Co4 Ge6 Zr1 [I-42m, no. 121] was studied in SevenNet-l3i5 (machine-learned potential), where its softest optical mode frequency at q = 0 (negative if unstable) equals 75.62 1/cm.

TiMoSn [I4/mmm] was studied in PBEsol, where its softest optical mode frequency at q = 0 (negative if unstable) equals 51.74 1/cm.

Within PBEsol, O6 Pb1 Ru2 [P-31m, no. 162] is found to have a softest optical mode frequency at q = 0 (negative if unstable) of 59.19 1/cm.

Within PBEsol, Co1 Na2 O4 Sr1 [I-4, no. 82] is found to have a softest optical mode frequency at q = 0 (negative if unstable) of 112.5 1/cm.

Co2 Ni5 Pt2 [C2/m, no. 12] was studied in PBEsol, where its softest optical mode frequency at q = 0 (negative if unstable) equals 118.5 1/cm.

I1 Si2 Te2 [P-1, no. 2] was studied in rVV10, where its softest optical mode frequency at q = 0 (negative if unstable) equals 27.35 1/cm.

Au2 Cu5 Pd4 [C2/m, no. 12] was studied in PET-OMat-S (machine-learned potential), where its softest optical mode frequency at q = 0 (negative if unstable) equals 70.68 1/cm.

Within PET-OMAD-S (machine-learned potential), Y3PSb2 [I4/mmm] is found to have a softest optical mode frequency at q = 0 (negative if unstable) of 58.59 1/cm.

Within PBEsol, ordered InTe<sub>0.5</sub>S<sub>0.5</sub> [Pmn2<sub>1</sub>, no. 31] is found to have a softest optical mode frequency at q = 0 (negative if unstable) of 31.69 1/cm.

Hf2 Rh3 Zr3 [Immm, no. 71] was studied in PBEsol, where its softest optical mode frequency at q = 0 (negative if unstable) equals 70.80 1/cm.

Within PBEsol, Nb8 Ta1 [I4/mmm, no. 139] is found to have a softest optical mode frequency at q = 0 (negative if unstable) of 103.0 1/cm.

Within PET-MAD-S 1.6 (machine-learned potential), Mo2 V1 [Cmcm, no. 63] is found to have a softest optical mode frequency at q = 0 (negative if unstable) of 143.8 1/cm.

Within PBEsol, Br2 Cl4 Cs2 Ge1 [I4/mmm, no. 139] is found to have a softest optical mode frequency at q = 0 (negative if unstable) of 42.28 1/cm, a direction-averaged optical dielectric constant of 3.268 and a zero-frequency electronic refractive index (directional average) of 1.808.

Within PBEsol, Hf1 N2 Nb1 [Pbcm, no. 57] is found to have a softest optical mode frequency at q = 0 (negative if unstable) of 139.8 1/cm.

Within SevenNet-l3i5 (machine-learned potential), ordered Cd<sub>0.2</sub>Hg<sub>0.8</sub>S<sub>0.2</sub>Se<sub>0.8</sub> [Imm2, no. 44] is found to have a softest optical mode frequency at q = 0 (negative if unstable) of 19.64 1/cm.

Within PBEsol, Co1 Ge4 Pt1 [R-3m, no. 166] is found to have a softest optical mode frequency at q = 0 (negative if unstable) of 62.24 1/cm.